Task: estimate the r2SCAN+rVV10 result for the Ga2BiAs (001) surface [I-42d].
Answer: E_surf 0.79 J m⁻²

Task: estimate the DFT-r2SCAN result for the PtPb2 (310) surface [I4/mcm].
Answer: E_surf 0.43 J m⁻²

Q: What does DFT-r2SCAN give for the (130) surface of Ti4ZnN2 [Cmcm]?
A: The E_surf is 1.91 J m⁻².

Q: What does r2SCAN+rVV10 give for the (10-1) surface of Sr2Ho3Se6 [C2/m]?
A: The E_surf is 0.61 J m⁻².

Task: estimate the DFT-r2SCAN result for the Ra2Si (100) surface [Pnma].
Answer: E_surf 0.49 J m⁻²

Task: estimate the r2SCAN+rVV10 result for the Cu2ZnSiSe2S2 (101) surface [C2].
Answer: E_surf 0.65 J m⁻²

Task: estimate the DFT-r2SCAN result for the Ba2Pt3Ge5 (211) surface [Ibam] (remark: perhaps lowered by a distortion).
Answer: E_surf 0.79 J m⁻²

Q: What does DFT-r2SCAN give for the (10-10) surface of Cs2PdC2 [P-3m1]?
A: The E_surf is 0.21 J m⁻².

Q: What does DFT-r2SCAN give for the (12-1) surface of La3In5O12 [Pm]?
A: The E_surf is 1.11 J m⁻².

Task: estimate the DFT-r2SCAN result for the SnS2O6F2 (10-4) surface [P21/c].
Answer: E_surf 0.15 J m⁻²

Q: What does DFT-r2SCAN give for the (10-11) surface of MoAlSi [P3212]?
A: The E_surf is 2.24 J m⁻².

Task: estimate the DFT-r2SCAN result for the Ca2V3O8 (110) surface [C2/m].
Answer: E_surf 0.72 J m⁻²

Task: estimate the DFT-r2SCAN result for the λ-lanthanum borate (211) surface.
Answer: E_surf 0.88 J m⁻²

Q: What does DFT-r2SCAN give for the Sc2ZrN3 (10-1) surface [C2/m]?
A: The E_surf is 1.48 J m⁻².

Q: What does r2SCAN+rVV10 give for the LiBaB3S6 (10-1) surface [Cc]?
A: The E_surf is 0.45 J m⁻².

Q: What does r2SCAN+rVV10 give for the CaRhAs2 (410) surface [Pnma]?
A: The E_surf is 0.99 J m⁻².